r2SCAN meta-GGA predicts that a (112̄0)-oriented high-pressure rhombohedral KO₃Cl surface (14.3 Å film) has an average distance from each atom to its closest neighbor of 1.755 Å, a z_max − z_min of the slab's atomic positions of 13.24 Å and a shortest interatomic distance d_min of 1.490 Å.